Q: What does DFT (PBEsol) give for Ta substituting for Zr in ZrTiVN3 [P3m1] (1 in 4) (remark: doubtful: the cells may differ in a second way, such as a distortion that only some of them made, so their differences needn't come from the stated change)?
A: The energy of substitution is 1.29 eV.

Task: estimate the HSEsol result for the (0001) surface of Pd [R-3m] (6.8 Å film).
Answer: N(E) within ~0.2 eV of EF 1.136 states/eV per atom

Task: estimate the DFT (PBEsol) result for the neutral N vacancy (next to 1 Al, 1 Ga and 2 In) in AlGa2In3N6 [P2] (vs. pure elements, 24 atoms/cell) (remark: doubtful: it relaxed to a cell whose proportions differ from the given one's by over 8%).
Answer: defect formation energy 2.67 eV

Q: What does LDA+SOC give for Cu10Hg4AlGa [Cmmm]?
A: The volume is 13.3 Å3/atom.

Task: estimate the HSE06 hybrid DFT result for the (110) surface plane of Ag3Y2Ba [P4/mmm] (thickness t = 7.9 Å).
Answer: computed bandgap 0.00 eV

Task: estimate the r2SCAN meta-GGA result for Al3NiPt2 [P-4m2].
Answer: length of lattice vector a 4.067 Å and unit cell dimension c 5.971 Å

Q: What does DFT (PBEsol) give for CuCa2Ge2 [C2/m]?
A: The θD from elastic constants is 370.9 K.

Q: What does HSE06+D3 give for HgB2C8N8 [P-3m1]?
A: The computed minimum direct band gap is 6.500 eV.

Task: estimate the vdW-DF-cx result for the neutral H interstitial in Ir12Hf3Sc [P4/mmm] (32-site supercell).
Answer: N(E) within ~0.4 eV of EF 0.774 states/eV per atom

Q: What does r2SCAN meta-GGA give for HfNbInC [P-3m1]?
A: The length of lattice vector a is 3.247 Å, the unit cell dimension c is 14.61 Å, the mass density is 9.918 g cm⁻³, the average nearest-neighbor distance is 2.432 Å and the shortest interatomic distance is 2.209 Å.

Task: estimate the rVV10 result for InIr2U2 [P4/mbm].
Answer: total magnetic moment per atom 0.60 μB per atom

Q: What does r2SCAN meta-GGA give for the (11-20) surface plane of RhV2C [P6_3/mmc] (thickness t = 5.7 Å)?
A: The N(E) within ~0.2 eV of EF is 0.943 states/eV per atom.

Q: What does PBEsol+DMFT give for a neutral Fe-on-Ni antisite in FeCoNi2 [P4/mmm] (32-atom cell)?
A: The highest long-lived on-site d-electron moment in the paramagnetic (PM) phase is 2.356 μ_B and the largest unscreened (instantaneous) d-shell local moment is 2.645 μ_B.

Task: estimate the SevenNet-0 (machine-learned potential) result for a neutral Bi antisite on the Se site in laitakarite (Bi4Se2S) (vs. pure elements, 28 atoms/cell) (remark: doubtful: it includes the strain energy of another functional's geometry).
Answer: defect formation energy 1.14 eV

Task: estimate the BEEF-vdW result for the (11-20) surface of CoNi [P-6m2] (4.9 Å film) (remark: doubtful: it includes the strain energy of another functional's geometry).
Answer: surface energy 2.45 J m⁻²

Task: estimate the HSE06 hybrid DFT result for the neutral In vacancy in InAgGeSe4 [I-4] (35-site supercell).
Answer: computed E_gap (HOMO-LUMO) 1.028 eV, net spin magnetisation per cell 1 μ_B and highest spin moment of any atom 0.286 μ_B

Q: What does BEEF-vdW give for Al12W [Im-3] (remark: doubtful)?
A: The N(E) within ~0.4 eV of EF is 0.325 states/eV per atom.

Task: estimate the r2SCAN meta-GGA result for Y4N3 [I4/mmm].
Answer: enthalpy of formation -1.63 eV per atom

Task: estimate the r2SCAN meta-GGA result for the (110) surface plane of NbTiZrN3 [I4mm] (thickness t = 4.4 Å).
Answer: average nearest-neighbor distance 2.114 Å, distance between the top and bottom atomic planes of the slab 2.545 Å and shortest interatomic distance 2.071 Å

Task: estimate the r2SCAN+SOC result for Y substituting for Sc in LaScP [I4/mmm] (1 in 10).
Answer: N(E) within ~0.4 eV of EF 1.110 states/eV per atom

Q: What does HSE06 hybrid DFT give for the (0001) surface plane of Ga2Mn2Si [P-3m1] (thickness t = 14.9 Å)?
A: The total magnetic moment per atom is 1.41 μB per atom.

Q: What does DFT (PBEsol) give for a Pt-on-Rh substitution in Rh3Cr [Pm-3m] (dopant: Pt, 8.33%)?
A: The N(E) within ~0.4 eV of EF is 0.970 states/eV per atom, the spin polarization ratio near the Fermi energy is 36.47 %, the net spin magnetisation per cell is 5.143 μ_B and the highest spin moment of any atom is 1.791 μ_B.

Task: estimate the HISS result for the (100) surface plane of Al4NiCoRu2 [I4/mmm] (thickness t = 10.4 Å).
Answer: computed bandgap 0.00 eV

Q: What does DFT (PBEsol) give for the neutral Sn vacancy in SnGeSi2O8 [P-4] (vs. pure elements, 48 atoms/cell)?
A: The defect formation energy is 8.79 eV.